Crystal; Symmetry; Case; Functional; Remark; Result; measured
alpha-quartz SiO2; -; P_Si–C_O pair, charge +1, spin 1, about C1 symmetry; r²SCAN on HSE06 geometries; "such values missed their lab check; not corrected for spin contamination"; "spin-spin contribution to the zero-field splitting D 25104 MHz; spin-spin ZFS parameter abs(E_SS) 300 MHz"; -
low-density non-crystalline InGaZnO4 (mass density 4.75 g/cm³); -; Zn atom (bonded to 4 O at 1.92 to 2.01 Å), defect-free, quenched sample 8; r²SCAN with semicore states; "such values missed their lab check; a learned potential made the glass"; ⁶⁷Zn NMR quadrupolar coupling parameter C_Q 34.4 MHz; -
orthorhombic Hf0.5Zr0.5O2(100)/amorphous SiO2 stack; -; "Hf atom (bonded to 8 O at 2.07 to 2.51 Å; 1.1 Å into the orthorhombic Hf0.5Zr0.5O2 from the interface) in a stack"; HSE06 ΔSCF; "atoms' shifts narrowly missed their lab check; one small model of the interface; the alloy is an ordered stand-in; the frozen core made Hf's shifts 21% too large in test molecules"; Hf 4f core-level shift relative to the mean binding energy inside orthorhombic Hf0.5Zr0.5O2 0.41 eV; -
Ni2Si; Pnma; (110)-oriented surface, outer planes as cut: Ni/Ni/Si/Si at depths of 0.0/0.4/0.5/0.7 Å, axes: 5.0 × 3.7 × 7.0 Å; rev-vdW-DF2; not checked against measurements; work function φ 5.00 eV; Ni2Si (Pnma): work function = 4.79 eV (polycrystal)
single Au adatom on Au(111) under 1.5% biaxial tensile strain; -; -; RPBE; the same calculation in r2SCAN+rVV10 missed its lab check on metal adatoms; adsorption energy referenced to the isolated gas-phase atom (negative if bound) -2.086 eV; -
wurtzite GaN with Nd on 4.17% of the cation sites; -; stress-free, one quasi-random Ga46Nd2N48 cell; r²SCAN+rVV10; this method missed its lab check; "high-frequency dielectric constant perpendicular to the c axis 5.58; ε_∞ parallel to c 5.72"; -
vacuum-separated Hf0.5Zr0.5O2 (011) slab containing 4 cation layers and constructed from the monoclinic structure (space group P21/c); -; Hf and Zr in alternate planes, bare; r²SCAN+rVV10; not checked against measurements; "mean Bader charge of the cations in cation layer 1, counted inward from the surface and averaged over the two faces 2.58 e; mean Bader charge of the cations in cation layer 2, counted inward from the surface and averaged over the two faces 2.65 e"; -
Al3Sc; Pm-3m; carbon hopping between interstitial positions, under 1 bar each of CH4 and H2, as if the solution stayed dilute and no compound formed; PBEsol + harmonic transition-state theory on rescaled r²SCAN geometries and vibrations; not checked against measurements; "log10 permeability in atoms/(m·s) at 100 °C -23.8; log10 permeability in atoms/(m·s) at 400 °C -0.6; log10 permeability in atoms/(m·s) at 800 °C 10.4"; -
Ir; Fm-3m; point defect La_Ir; DFT-r2SCAN; -; "Ω_rel (supercell size: 216 sites) 13.3 Å3; distance from the point-defect atom to the closest iridium atom 2.82 angstrom; Q_Bader(La), defect atom 1.28 e"; -
bare TiN(100) versus amorphous Si3N4 with 4.3 NH2 and 4.3 NH per nm²; -; "initial uptake of (1-ethyl-1,4-cyclohexadiene)(ethylbenzene)ruthenium after the inhibitor butanethiol (100 Pa; a full layer wherever it stays), precursor at 10 Pa"; transition-state theory on optB88-vdW//r²SCAN+rVV10 (no better than guessing on published processes); "r2SCAN+rVV10 missed its lab check on sticking probabilities; first steps on ideal surfaces, not a film's selectivity; one patch of a glass that a learned potential made; the limits are for a further step that takes 1 s or no time; the slab has a lower form; this approach missed its lab check on selectivity; uptake on Si3N4 is rough; uptake on TiN(100) may be too low"; "lower bound on log₁₀(r_TiN(100)/r_Si3N4) at 150 °C -64.8; lower bound on log₁₀(r_TiN(100)/r_Si3N4) at 250 °C -52.1; lower bound on log₁₀(r_TiN(100)/r_Si3N4) at 350 °C -43.5; upper limit of the common logarithm of the ratio of the uptake rate on the (100) surface of TiN to that on Si3N4 at 150 °C -58.2; upper limit of the common logarithm of the ratio of the uptake rate on the (100) surface of TiN to that on Si3N4 at 250 °C -48.3; upper limit of the common logarithm of the ratio of the uptake rate on the (100) surface of TiN to that on Si3N4 at 350 °C -41.4"; -
one absorbed water molecule (undissociated or split into a hydroxyl pair) in an amorphous oxide with cation ratio In:Ga:Zn = 1:1:2; -; at a site beside a void where it rests at charge 0 as two hydroxyls, with O bonded to Ga at 1.89 Å, Zn at 2.05 Å, and O bonded to Ga at 1.91 Å, In at 2.11 Å, Fermi level at the conduction band minimum, against water vapour; DFT-r2SCAN; "a learned potential made the glass; not checked against measurements, and a related check on crystals missed; without dispersion; one site in one model"; formation energy at charge 0 -1.34 eV; -
AlMe3 adsorbed on AlN(0001), with OH on three in four of the top Al atoms and H2O on the rest; -; coverage 1.00 per nm², intact; r²SCAN+rVV10; "not checked against measurements; the slab has an unscreened polarization field; the surface is metastable, as it has a lower form"; binding energy relative to ½ Al2Me6(g) (negative = more stable than the free dimer) -0.82 eV; -